Task: estimate the transition-state theory on r²SCAN on r²SCAN+rVV10 geometries result for one Ar atom in densified amorphous SiO2 (remark: not checked against measurements; the glass is a bond-switching model; uncertain by an order of magnitude or more; a real film may be far more permeable).
Answer: log10 permeability in mol/(m s Pa) at 25 °C (dilute-gas limit, median of 5 cells) -56.6, log10 permeability in mol/(m s Pa) at 200 °C (dilute-gas limit, median of 5 cells) -41.0, log10 permeability in mol/(m s Pa) at 400 °C (dilute-gas limit, median of 5 cells) -33.1 and log10 permeability in mol/(m s Pa) at 900 °C (dilute-gas limit, median of 5 cells) -25.0

Q: What does transition-state theory on r²SCAN+rVV10 give for one NO molecule in amorphous hydrogenated carbon (a-C:H) containing 36 at.% hydrogen (C$_{96}$H$_{54}$ model) (at the bottleneck of one simulation cell, centered 1.56 Å from the nearest atom of the unperturbed glass, shortest guest–host contact N···H 1.91 Å) (remark: not checked against measurements; the glass is a bond-switching model; the search can miss sites where the gas takes an electron or reacts; the gas reacts beyond the saddle; uncertain by an order of magnitude or more; a real film may be far more permeable)?
A: The log10 permeability coefficient (mol m⁻¹ s⁻¹ Pa⁻¹) for that cell at 200 °C, dilute gas is -29.0 and the log10 permeability coefficient (mol m⁻¹ s⁻¹ Pa⁻¹) for that cell at 400 °C, dilute gas is -24.9.

Q: What does transition-state theory on r²SCAN+rVV10 give for one Cl2 molecule in hydrogen-free a-SiOC containing 9 at.% carbon (Si$_{42}$C$_{10}$O$_{64}$ cell) (remark: not checked against measurements; the glass is a bond-switching model; for the intact gas, which may also react with the glass; may be too low, as a cell with no path isn't counted; uncertain by an order of magnitude or more; a real film may be far more permeable; in some cells the top is approximate, as no saddle converged)?
A: The log10 permeability in mol/(m s Pa) at 200 °C (dilute-gas limit, median of 4 cells) is -25.0, the log10 permeability in mol/(m s Pa) at 400 °C (dilute-gas limit, median of 4 cells) is -22.3 and the log10 permeability in mol/(m s Pa) at 900 °C (dilute-gas limit, median of 4 cells) is -19.4.

Q: What does transition-state theory on r²SCAN+rVV10 give for one Ar atom in organosilicate glass (SiCOH) with CH2 as a quarter of its bridges (modelled as Si32C16O48H32) (at one cell's bottleneck, in a ring of 11 Si, 3 C and 8 O atoms, centred 0.89 Å from the nearest atom of the undisturbed glass, closest contact Ar to H 2.37 Å) (remark: not checked against measurements; the glass is a bond-switching model; may hold only below about 10^5 Pa; uncertain by an order of magnitude or more; a real film may be far more permeable)?
A: The log10 permeability coefficient (mol m⁻¹ s⁻¹ Pa⁻¹) for that cell at 25 °C, dilute gas is -33.4.

Q: What does transition-state theory on r²SCAN+rVV10 give for one HF molecule in hydrogenated amorphous silicon nitride (SiN:H) with 20% H (modelled as Si44N62H26) (at one cell's bottleneck, in a ring of 8 Si and 8 N atoms, centred 1.42 Å from the nearest atom of the undisturbed glass, closest contact H to N 1.31 Å) (remark: not checked against measurements; the glass is a bond-switching model; may hold only below about 10^-1 Pa; for the intact gas, which may also react with the glass; one of the path's saddles is unconfirmed, so the barrier may be too low; uncertain by an order of magnitude or more; a real film may be far more permeable)?
A: The log10 permeability coefficient (mol m⁻¹ s⁻¹ Pa⁻¹) for that cell at 25 °C, dilute gas is -18.8.

Task: estimate the transition-state theory on PBE0-D3(BJ) on r²SCAN+rVV10 geometries result for one triplet O2 molecule in organosilicate glass (SiCOH) with two methyl groups to three Si (modelled as Si27C18O45H54) (remark: not checked against measurements; the glass is a bond-switching model; the search can miss sites where the gas takes an electron or reacts; uncertain by an order of magnitude or more; a real film may be far more permeable; in some cells what the saddle joins is unconfirmed, or the top is approximate, as no saddle converged, or the gas only turns or shifts at the saddle).
Answer: log10 permeability in mol/(m s Pa) at 25 °C (dilute-gas limit, median of 5 cells) -17.9, log10 permeability in mol/(m s Pa) at 200 °C (dilute-gas limit, median of 5 cells) -16.6 and log10 permeability in mol/(m s Pa) at 400 °C (dilute-gas limit, median of 5 cells) -15.8

Task: estimate the transition-state theory on r²SCAN+rVV10 result for one Ar atom in sp²-bonded amorphous BN (remark: not checked against measurements; the glass is a bond-switching model; uncertain by an order of magnitude or more; a real film may be far more permeable; in some cells counted from a lower form of the glass, or one of the path's saddles is unconfirmed, so the barrier may be too low).
Answer: log10 permeability in mol/(m s Pa) at 25 °C (dilute-gas limit, median of 5 cells) -72.2, log10 permeability in mol/(m s Pa) at 200 °C (dilute-gas limit, median of 5 cells) -50.7 and log10 permeability in mol/(m s Pa) at 400 °C (dilute-gas limit, median of 5 cells) -39.8

Q: What does transition-state theory on PBE0-D3(BJ) on r²SCAN+rVV10 geometries give for one H2 molecule in amorphous AlN (remark: not checked against measurements; a learned potential made the glass; for the intact gas, which may also react with the glass; may be too low, as a cell with no path isn't counted; uncertain by an order of magnitude or more; a real film may be far more permeable)?
A: The log10 permeability in mol/(m s Pa) at 25 °C (dilute-gas limit, median of 4 cells) is -83.7, the log10 permeability in mol/(m s Pa) at 200 °C (dilute-gas limit, median of 4 cells) is -57.8 and the log10 permeability in mol/(m s Pa) at 400 °C (dilute-gas limit, median of 4 cells) is -44.8.

Task: estimate the transition-state theory on rev-vdW-DF2 on r²SCAN+rVV10 geometries result for one He atom in a-SiC:H (42 at.% H, Si$_{40}$C$_{44}$H$_{60}$) (remark: not checked against measurements; the glass is a bond-switching model; uncertain by an order of magnitude or more; a real film may be far more permeable).
Answer: log10 permeability in mol/(m s Pa) at 25 °C (dilute-gas limit, median of 5 cells) -24.2, log10 permeability in mol/(m s Pa) at 200 °C (dilute-gas limit, median of 5 cells) -20.1 and log10 permeability in mol/(m s Pa) at 400 °C (dilute-gas limit, median of 5 cells) -18.1

Q: What does transition-state theory on r²SCAN+rVV10 give for one Ar atom in F-doped silicon oxide (SiOF) with 7 at.% F (amorphous Si$_{36}$F$_8$O$_{68}$ model) (bottleneck in one glass cell, ring composition 8 Si + 8 O, center-to-nearest-atom distance 1.76 Å in the unperturbed host, shortest contact r(Ar···F) = 2.62 Å) (remark: not checked against measurements; the glass is a bond-switching model; uncertain by an order of magnitude or more; a real film may be far more permeable)?
A: The log10 permeability coefficient (mol m⁻¹ s⁻¹ Pa⁻¹) for that cell at 200 °C, dilute gas is -24.3, the log10 permeability coefficient (mol m⁻¹ s⁻¹ Pa⁻¹) for that cell at 400 °C, dilute gas is -21.3 and the log10 permeability coefficient (mol m⁻¹ s⁻¹ Pa⁻¹) for that cell at 900 °C, dilute gas is -18.2.

Task: estimate the transition-state theory on r²SCAN on r²SCAN+rVV10 geometries result for one H2 molecule in non-crystalline Al$_2$O$_3$ (remark: not checked against measurements; a learned potential made the glass; uncertain by an order of magnitude or more; a real film may be far more permeable).
Answer: log10 permeability in mol/(m s Pa) at 25 °C (dilute-gas limit, median of 5 cells) -52.7, log10 permeability in mol/(m s Pa) at 200 °C (dilute-gas limit, median of 5 cells) -38.3 and log10 permeability in mol/(m s Pa) at 400 °C (dilute-gas limit, median of 5 cells) -31.1

Task: estimate the transition-state theory on r²SCAN+rVV10 result for one He atom in Si$_{28}$B$_6$P$_4$O$_{75}$ glass (a borophosphosilicate with Si, B and P in the atomic proportions 14:3:2) (at the diffusion bottleneck of one supercell, ring containing 7 Si, 1 B, 3 P and 11 O, centred 2.42 Å from the nearest atom of the undistorted network, closest approach He···O 2.48 Å) (remark: not checked against measurements; the glass is a bond-switching model; uncertain by an order of magnitude or more; a real film may be far more permeable).
Answer: log10 permeability coefficient (mol m⁻¹ s⁻¹ Pa⁻¹) for that cell at 25 °C, dilute gas -14.9, log10 permeability coefficient (mol m⁻¹ s⁻¹ Pa⁻¹) for that cell at 200 °C, dilute gas -14.1, log10 permeability coefficient (mol m⁻¹ s⁻¹ Pa⁻¹) for that cell at 400 °C, dilute gas -13.7 and log10 permeability coefficient (mol m⁻¹ s⁻¹ Pa⁻¹) for that cell at 900 °C, dilute gas -13.2